First-principles data

r2SCAN gives monoclinic strontium aluminum fluoride (SrAlF5) (C2/c) a ΔE_f of -4.01 eV per atom.
PBE gives rhombohedral BaLaFe7 (R-3m) a ΔE_f of 0.30 eV per atom.
PBE gives rhombohedral KBiTe2 (R-3m) a ΔE_f of -0.63 eV per atom.
r2SCAN predicts that orthorhombic Na4Ti3O8 (F222) has a ΔE_f of -2.73 eV per atom.
r2SCAN predicts that Ca5ZnSn3 (P63/mcm) has a ΔE_f of -0.62 eV per atom.
r2SCAN gives tetragonal RbCuWS4 (I-4) a ΔE_f of -0.89 eV per atom.
r²SCAN+rVV10 predicts that trigonal phosphorus(V) oxide (P2O5) (P321) has a ΔE_f of -2.09 eV per atom. Measurements on P4O10 (hexagonal (H form), R3c) find a formation enthalpy of -713.2 kcal/mol (298 K).
r2SCAN gives Zr2NiRh5B2 (I4/mmm) a ΔE_f of -0.69 eV per atom.
r²SCAN+rVV10 predicts that orthorhombic Cs4CaCdSe4 (I222) has a ΔE_f of -1.45 eV per atom.
r2SCAN gives Ca5Rh6Ge6 (Im-3m) a ΔE_f of -0.74 eV per atom.
PBE predicts that monoclinic CsAuI2Cl (C2/m) has a ΔE_f of -0.86 eV per atom.
PBE predicts that spinel copper cobalt sulfide has a ΔE_f of -0.43 eV per atom.
r2SCAN predicts that RhSn4 (P4/nbm) has a ΔE_f of -0.19 eV per atom.
r²SCAN+rVV10 gives orthorhombic Rb2Ni3O4 (Fddd) a ΔE_f of -1.27 eV per atom.
r²SCAN+U predicts that monoclinic Cd3Cr2O6 (C2/m) has a ΔE_f of -1.71 eV per atom.
PBE gives BaSn(SO4)2 (I-4) a ΔE_f of -1.73 eV per atom.